When the (100) surface of RuZn3 (I4/mmm) (9.3 Å film) is calculated with DFT (r2SCAN), the work function is 4.48 eV. When Sn3Pd5Cu3 (Cm, #8) is calculated with r2SCAN+rVV10, the N(E) within ~0.4 eV of EF is 0.337 states/eV per atom. When MnAu2Ag6 (C2/m) is calculated with PET-OMat-S (machine-learned potential), the mean atomic volume is 17.5 Å3/atom. We ran DFT (r2SCAN) on a film, in (010) orientation, of NiCo2AgF8 (thickness: approx. 10 Å, indexing: ordered cell, substitution: Cl for outermost F) and found that its total magnetic moment per atom is 0.75 μB/atom.